InPtEr (P6̄2m, No. 189) was studied in r²SCAN, where its resistivity times mean free path along worst axis equals 23.6 ×10⁻¹⁶ Ω m². Au₂RhSc (I4̄m2, No. 119) was studied in r²SCAN, where its resistivity times mean free path along worst axis equals 17.9 ×10⁻¹⁶ Ω m². Within r²SCAN, Pt₇Ni₅ (Pm, No. 6) is found to have a resistivity times mean free path along worst axis of 15.4 ×10⁻¹⁶ Ω m² and a spin polarisation of current of 36 %. Ba6RhPdAu (P-31c) was studied in r²SCAN, where its resistivity times mean free path along worst axis equals 46.5 ×10⁻¹⁶ Ω m². Within r²SCAN, Ti₆AsN₄ (Cmcm, No. 63) is found to have a resistivity times mean free path along worst axis of 21.9 ×10⁻¹⁶ Ω m². AlGa₅Mg (P4/mmm, No. 123) was studied in r²SCAN, where its resistivity times mean free path along worst axis equals 9.19 ×10⁻¹⁶ Ω m². Ga₄CuIr₃Sr₂ (P4̄m2, No. 115) was studied in r²SCAN, where its resistivity times mean free path along worst axis equals 27.9 ×10⁻¹⁶ Ω m². Within r²SCAN, Ag2In (Cmcm) is found to have a resistivity times mean free path along worst axis of 11.3 ×10⁻¹⁶ Ω m². Within r²SCAN, AlIn₂Ag₈ (C2/m, No. 12) is found to have a resistivity times mean free path along worst axis of 16.8 ×10⁻¹⁶ Ω m². AgAu2Te4 (I41/a) was studied in r2SCAN+rVV10, where its resistivity times mean free path along worst axis equals 120 ×10⁻¹⁶ Ω m². Within r²SCAN, Cu₅Pd₆Mn (Cmmm, No. 65) is found to have a resistivity times mean free path along worst axis of 15.0 ×10⁻¹⁶ Ω m². AgSb₃S₆ (P2₁/m, No. 11) was studied in r²SCAN, where its resistivity times mean free path along worst axis equals 136 ×10⁻¹⁶ Ω m².